formula; space group; system; theory; remark; result
KAgAlF5; Pmmm; sheared by +1.12% between the [001] and [100] axes; PBEsol; doubtful; directionally averaged hole effective mass (harmonic mean) 4.949 m_0
cubic CsSnBr3; Pm-3m; -1% biaxial strain in the (110) plane; r²SCAN; -; "directionally averaged hole effective mass (harmonic mean) 0.058 m_0; strain energy per atom 1.003 meV/atom; direction-averaged in-plane stress σip (positive for tension) -0.381 GPa"
defect chalcopyrite ZnGa2S4; I-4; -0.5% uniaxial strain along [100]; r²SCAN; -; "directionally averaged hole effective mass (harmonic mean) 0.489 m_0; strain energy per atom 0.107 meV/atom; longitudinal stress in uniaxial tension (+) or compression (−) -0.247 GPa"
WMoSe2Te2; Cm; uniaxially strained by -1.2% along [010]; LDA; -; directionally averaged hole effective mass (harmonic mean) 1.478 m_0
chalcopyrite AgGaS2; -; -; PBE; -; directionally averaged hole effective mass (harmonic mean) 0.397 m_0
ordered In0.5Ga0.5N; P3m1; uniaxially strained by -0.5% along [0001]; GLLB-SC; -; directionally averaged hole effective mass (harmonic mean) 0.259 m_0
AlInGa2O6; P-3m1; -; GLLB-SC; doubtful; directionally averaged hole effective mass (harmonic mean) 2.344 m_0
NiV2O6; C2/m; -; LDA; doubtful; directionally averaged hole effective mass (harmonic mean) 3.180 m_0
Al7GaP4As4; Pmm2; -; PBE; -; directionally averaged hole effective mass (harmonic mean) 0.267 m_0
ZrSiO4; F-43m; -; r²SCAN; doubtful; directionally averaged hole effective mass (harmonic mean) 2.096 m_0
SiO2; P6222; -; SCAN; doubtful; directionally averaged hole effective mass (harmonic mean) 2.780 m_0
tetragonal BaO2; I4/mmm; -; GLLB-SC; doubtful; directionally averaged hole effective mass (harmonic mean) 3.325 m_0
Cd4ZnSe5; Imm2; -; r²SCAN; -; directionally averaged hole effective mass (harmonic mean) 0.246 m_0
defect chalcopyrite ZnAl2Se4; -; -3% [001] uniaxial strain, lateral dimensions fixed; r²SCAN; -; "directionally averaged hole effective mass (harmonic mean) 0.457 m_0; strain energy per atom 4.807 meV/atom; longitudinal stress in uniaxial tension (+) or compression (−) -2.154 GPa"
ordered Si0.5Sn0.5; R3m; -; PBEsol; -; directionally averaged hole effective mass (harmonic mean) 0.095 m_0
vacancy-ordered double perovskite Rb2SnBr6; Fm-3m; -; PBEsol; doubtful; directionally averaged hole effective mass (harmonic mean) 1.054 m_0
YGa2N3; C2/c; -; PBEsol; doubtful; directionally averaged hole effective mass (harmonic mean) 0.431 m_0
Ge3Hf3N8; P-6; -; LDA; -; directionally averaged hole effective mass (harmonic mean) 1.236 m_0
MgZn2SeTe2; Cm; -; LDA; -; directionally averaged hole effective mass (harmonic mean) 0.272 m_0
ordered InSe0.75S0.25; P3m1; -; PBE+D3; -; directionally averaged hole effective mass (harmonic mean) 0.142 m_0
Mg5Cd2O7; I4/mmm; +3% equibiaxial strain in (001); PBE; -; "directionally averaged hole effective mass (harmonic mean) 0.762 m_0; strain energy per atom 12.78 meV/atom; direction-averaged in-plane stress σip (positive for tension) 5.914 GPa"
HfSnO4; Cmmm; -; PW91; -; directionally averaged hole effective mass (harmonic mean) 1.753 m_0
GaAl4P5; Imm2; -; PBEsol; -; "directionally averaged hole effective mass (harmonic mean) 0.315 m_0; Hill-averaged shear modulus GH 46.99 GPa; VRH-averaged elastic modulus E 119.3 GPa"
ScGa2AlO6; Cm; -; RPBE; doubtful; directionally averaged hole effective mass (harmonic mean) 4.872 m_0